{"compound": "orthorhombic Cu5Ge", "space_group": "Cmmm", "system": "neutral Ge(Cu) (site 1 of 3), Ge-rich case, periodic cell with 36 atoms", "method": "rVV10", "remark": "doubtful: it includes the strain energy of another functional's geometry", "defect formation enthalpy ΔHf [eV]": 1.3}